DFT results

We ran rev-vdW-DF2 on Ir(acac)3 adsorbed on Ir(111) precovered with 3.7 CH3 per nm² (1.61 nm² cell, acac: acetylacetonate) and found that its shortest interfacial C–Ir bond, adsorbate C to surface Ir is 2.15 Å, its shortest interfacial O–Ir bond, adsorbate O to surface Ir is 2.10 Å, its d$_{max}$(C-C) within the adsorbate is 1.52 Å, its longest Ir-O bond length in the adsorbate is 2.09 Å and its longest C-O bond length in the adsorbate is 1.45 Å.
We ran TASK on r2SCAN geometries on Ge-doped Zn$_2$SnO$_4$ (P$_{4122}$) with 3.12% of the Zn sites substituted (7.7×10²⁰ cm⁻³) (ordered neutral dopants, site CN = 6 (O neighbors), undoped-host lattice (r2SCAN), site sym. 2, w/o SOC) (remark: not checked against measurements; another form is close in energy, and other methods may prefer it) and found that its free-electron density normalized to the dopant density (n/N$_{dop}$) is 2.
We ran r2SCAN+rVV10 on a neutral Sb atom on N's site in GaN(0001) surface with hydrogen adatoms (θ_H = 0.75 ML, cell area 1.05 nm²) (remark: this method missed its lab check; includes a rearrangement of the surface) and found that its fourth-layer segregation energy, referenced to the sixth layer, negative if favourable is -0.56 eV.
When the decomposition of SiH$_4$* to SiH$_3$* + H* over Ni/Si-terminated NiSi(111) in the presence of coadsorbed CO (8.6 nm⁻²) (in-plane cell area 1.16 nm²) is calculated with harmonic transition-state theory on RPBE//rev-vdW-DF2 (remark: the surface itself rearranges; the layer rearranges into a higher form than its reference, and a lower one may exist; the barrier may be too low, as DFT didn't follow the whole path), the log10 of the backward rate constant in site⁻¹ s⁻¹ at 300 °C and unit coverages is -5.4 and the log10 γ (reaction probability per gas-phase collision with the surface, no blocking by the layer, 300 °C) is -19.9.
When BAs (F-43m) with Be on 6.25% of the B sites (2.3×10²¹ cm⁻³) (periodic array of neutral dopants, at the undoped r2SCAN lattice, no spin-orbit coupling) is calculated with r2SCAN (remark: not checked against measurements), the E$_V$(doped) − E$_V$(undoped) with the host cores aligned is 0.221 eV, the retained spectral weight at the valence band maximum (VBM) is 95 %, the percentage contribution of beryllium to the valence band maximum (VBM) is 3.8 %, the shift of the conduction band minimum on doping, referenced to the host atomic cores is 0.156 eV, the Bloch spectral weight of the CB edge is 97 % and the Be character at the bottom of the conduction band is 1.7 %.
We ran harmonic transition-state theory on rev-vdW-DF2 on the reaction Si3H8* → SiH3SiH2* + SiH3* on Si-terminated TaSi2(10-12) precovered with 7.9 CH3 per nm² (1.53 nm² cell) (remark: this method missed its lab check on clean surfaces' barriers; the surface itself rearranges; the layer rearranges into a higher form than its reference, and a lower one may exist; an adsorbed state may be short-lived; the layer has a lower arrangement that the search missed; counts from the reactant's rearranged layer; the top may be too high, as its layer is in a higher form than the reactant's; further bonds break past the saddle) and found that its log10 of the backward rate constant in site⁻¹ s⁻¹ at 300 °C and unit coverages is -4.7.
We ran r2SCAN+rVV10 on HBr/Re(0001), clean surface (coverage 0.95 per nm², reacted: split into Br (on Re) and H (on Re), 1 Br-H bond opened) (remark: this method missed its lab check; other products may be lower) and found that its reactive adsorption energy from the gas (negative if exothermic) is -2.99 eV.
We ran r2SCAN on Ti_Ga at the As core of the 90° Shockley partial dislocation in gallium arsenide (GaAs) in F-43m, No. 216 (Burgers vector 1/6⟨112⟩, line along ⟨110⟩, glide plane (111), core structure: glide set, with the double-period reconstruction, one defect per 16.0 Å of line) (remark: not checked against measurements) and found that its +1/0 charge-state transition energy in the bulk crystal, away from the dislocation, referenced to the bulk valence band edge is 0.37 eV.
We ran r2SCAN+rVV10 on Br-covered ZrN(100) at a coverage of 14.3 Br atoms/nm², starting from the clean surface (surface area of 0.84 nm² per cell) (remark: a rebuilt layer, which a real surface needn't reach; its electronic state is in doubt) and found that its E$_{vac}$ − E$_F$ is 5.24 eV and its work-function difference, modified minus unmodified surface is 2.95 eV.
When an intermediate in the gas-phase ligand metathesis PtH$_3$F$_3$ + SiH$_4$ → PtH$_4$F$_2$ + SiH$_3$F (triplet, whose only reacting bonds are the old Pt-F and the new Si-F) is calculated with r2SCAN-D4//ωB97X-D3(BJ) (remark: not checked against measurements; a species has a lower, rearranged form; strong spin-orbit coupling is left out), the H$_{rel}$ (298 K, separated reactants as zero) is -147.9 kJ mol⁻¹.
We ran LC-ωPBE-D3(BJ)/SMD//B3LYP-D4 on the wet-etch step in which H$_3$PO$_4$ in water breaks the Zr-O bond of the ZrO$_2$ cluster model Zr(OH)F$_2$-OZr(OH)$_3$ (extra explicit H2O: 3, etchant: 1 mol/L, path: alternative to lowest found, mechanism: metal binds incoming group first) (remark: this method missed its lab check; the metal has fewer neighbors than in many solids, so may react far more easily than its film; the metal may hold too few waters; ωB97M-V's barriers on metals are below measured ones; forms with a further bridge, which can be much lower, were left out) and found that its ΔG‡ at 25 °C (maximum rise in G from the reactants or any prior minimum) is 56.7 kJ mol⁻¹.
We ran HISS on an In dangling-bond defect (2 As + 2 O backbonds) at the Al$_2$O$_3$/InAs(001) interface with In termination (1.0 Å into the InAs from interface 1, the upper cation-terminated (001) face of InAs against Al2O3, total charge 0, reaction: In-H → bare In + H in a nearby bond) (remark: one path at one site in one model; the atom ends bonded to another, not bare; the bonds that change differ from those named; an end point may not be fully relaxed; the path dips below its start; not checked against measurements) and found that its ΔE$_{rxn}$ is 0.28 eV.